[r²SCAN shifted to the HSE06 gap] KGaSiO4 in P31c: E_onset (direct absorption, α = 1/μm) = 6.86 eV, theoretical E_onset − E_g = 1.01 eV, E_onset (direct absorption, α = 10/μm) = 7.23 eV, direct-transition absorption coefficient α(589 nm) = 0.00 per μm, ideal solar cell efficiency η (thickness L = 0.5 μm, direct absorption) = 0.0 %
[r2SCAN] La5Sn3Cl in P63/mcm: resistivity–mean free path product along the worst axis = 110 ×10⁻¹⁶ Ω m², transport spin polarization P_t = 93 %